Crystal & Space group & Case & Functional & WF [eV] \\
\hline
(10-10) In2Y3Zn surface & P-3m1 & - & r2SCAN & 3.39 \\
(110) Co5MgY12 surface & Immm & - & r2SCAN & 3.26 \\
(100) Si4Ti5 surface & P41212 & - & r2SCAN & 4.21 \\
(11-20) Ge3Rh2 surface & R-3c & - & r2SCAN & 4.49 \\
(103) BaH8Mg2Rh surface & P42/mmc & - & r2SCAN & 2.94 \\
(11-22) Al2Fe3Ge surface & P63/mmc & - & r2SCAN & 4.29 \\
(011) C2Cr2V surface & Cmcm & no spin & PBEsol & 4.19 \\
(010) Cr2Ge5Ti4 surface & Ibam & - & r2SCAN & 4.41 \\
(110) IrNTi3 surface & Cmcm & - & PBEsol & 3.49 \\
(332) SiTi2 surface & I4/mcm & - & r2SCAN & 4.16 \\
VMnGa5 & P4/mbm & (110) surface & r2SCAN & 4.44 \\
(105) Ru5Si4W surface & P4/mmm & - & r2SCAN & 4.95 \\